Within r2SCAN meta-GGA, O migration by the interstitial mechanism in V (Im-3m) (at the highest saddle for diffusion in three dimensions, O next to 4 V) (remark: run without spin, though r2SCAN would give the crystal moments) is found to have a shortest O-V interatomic distance of 1.90 Å, a shortest distance from O to any V site of the undistorted host lattice of 1.67 Å and an oxygen hopping distance of 1.49 Å.